Simulation summary

CsFeO8S2 (No. 147), neutral point defect V_O (2-fold site), 36-site supercell by optPBE-vdW (remark: not the ground state) → net μ_spin per cell 15 μB, max. atomic spin moment ms 4.029 μB
H2FePO5 (C2/c), Ni substituting for Fe, 1 in 4 by optPBE-vdW (remark: not the ground state) → net μ_spin per cell 16 μB, max. atomic spin moment ms 4.031 μB
CdGeIn2O6 (No. 146), neutral point defect In_Ge, 40-site supercell by r2SCAN → net μ_spin per cell 1 μB, max. atomic spin moment ms 0.090 μB
angelellite (As2Fe4O11), point defect Mn_Fe (site 2 of 2), 1 of 8 replaced by r2SCAN (remark: not the ground state) → net μ_spin per cell 39 μB, max. atomic spin moment ms 4.043 μB